Computed values

Calculations on Ag<sub>2</sub>HgSiOTe<sub>3</sub> (space group Cm, No. 8) with DFT-PBEsol yield a lowest zone-center optical phonon frequency (negative if imaginary) of 12.83 cm^-1.

With PET-OMat-S+D3(BJ) (machine-learned potential), we obtain for RbBaAs (space group P4/nmm) a lowest zone-center optical phonon frequency (negative if imaginary) of 42.60 cm^-1, a directionally averaged lattice thermal conductivity κ<sub>L</sub> at 300 K of 1.508 W m⁻¹ K⁻¹, a 300 K lattice thermal conductivity (LTC) transverse to the c axis of 1.619 W m⁻¹ K⁻¹, a κ<sub>L</sub> along the c axis at 300 K of 1.285 W m⁻¹ K⁻¹ and a mean phonon thermal conductivity κ<sub>ph</sub> at 300 K, excluding phonon-isotope scattering of 1.510 W m⁻¹ K⁻¹.

Calculations on In<sub>2</sub>PdNi (space group P4/mmm, No. 123) (in the Mg<sub>2</sub>PdNi lattice) with DFT (r2SCAN) yield a lowest zone-center optical phonon frequency (negative if imaginary) of 95.01 cm^-1.

Calculations on Ti<sub>2</sub>MoCu (space group Fm-3m, No. 225) with DFT (LDA) yield a lowest zone-center optical phonon frequency (negative if imaginary) of 188.9 cm^-1.